Computed values

1. GeBiSbSe4 [Cm]: r²SCAN (remark: doubtful: it includes the strain energy of another functional's geometry) configurational energy relative to the ordered Pm structure containing 67% unlike pairs 2.506 meV/atom
2. Mg2MoO5 [No. 63]: TASK electron effective mass m* 1.41 m₀